Q: What does bond-order (force field) give for ordered Cd₀.₇₅Zn₀.₂₅Te (#38) (-3% uniaxial strain along [100])?
A: The strain energy is 4.143 meV per atom and the applied uniaxial stress (σ > 0 for tension) is -1.289 GPa.

Q: What does PBEsol give for ordered AlP₀.₂₅As₀.₇₅ (#115) (+3% biaxial strain in the (001) plane)?
A: The strain energy is 12.97 meV per atom and the average in-plane normal stress (+ tensile, − compressive) is 3.041 GPa.

Q: What does OFR2 give for anti-ReO3 cuprous nitride (+1.5% uniaxial strain along [111])?
A: The strain energy is 0.427 meV per atom and the applied uniaxial stress (σ > 0 for tension) is 0.837 GPa.

Q: What does PBEsol give for Al₄CdAs₄S (#160) (+1.5% biaxial strain in the (0001) plane, other dimensions held)?
A: The strain energy is 5.102 meV per atom and the average in-plane normal stress (+ tensile, − compressive) is 2.360 GPa.

Q: What does CHGNet 0.3.0 (machine-learned potential) give for FeSi-type ruthenium monosilicide (#198) (+3% uniaxial strain along [001], other dimensions held)?
A: The strain energy is 4.226 meV per atom and the applied uniaxial stress (σ > 0 for tension) is 3.132 GPa.

Task: estimate the PBEsol+D3(BJ) result for AlSiCN (#156) (-1.5% biaxial strain in the (11-20) plane).
Answer: strain energy 6.830 meV per atom and average in-plane normal stress (+ tensile, − compressive) -7.135 GPa

Q: What does r2SCAN give for Al₄NAs₃ (#38) (+1.5% biaxial strain in the (001) plane)?
A: The strain energy is 3.101 meV per atom and the average in-plane normal stress (+ tensile, − compressive) is 1.726 GPa.

Q: What does r2SCAN+rVV10 give for boron nitride (#187) (-1.5% uniaxial strain along [1-100])?
A: The strain energy is 5.574 meV per atom and the applied uniaxial stress (σ > 0 for tension) is -13.59 GPa.

Task: estimate the SevenNet-l3i5 (machine-learned potential) result for Ag₂La₂O₅ (#12) (-1.5% biaxial strain in the (100) plane).
Answer: strain energy 3.839 meV per atom and average in-plane normal stress (+ tensile, − compressive) -2.664 GPa

Q: What does PBEsol give for In₄P₂AsSb (#156) (-3% biaxial strain in the (0001) plane, other dimensions held)?
A: The strain energy is 22.70 meV per atom and the average in-plane normal stress (+ tensile, − compressive) is -4.565 GPa.

Q: What does PBEsol give for Lu₄Ba₃O₉ (#146) (-0.75% uniaxial strain along [1-100])?
A: The strain energy is 0.448 meV per atom and the applied uniaxial stress (σ > 0 for tension) is -1.207 GPa.

Task: estimate the r2SCAN result for CdAs2 (I4122) (-1.5% biaxial strain in the (110) plane).
Answer: strain energy 3.942 meV per atom and average in-plane normal stress (+ tensile, − compressive) -1.707 GPa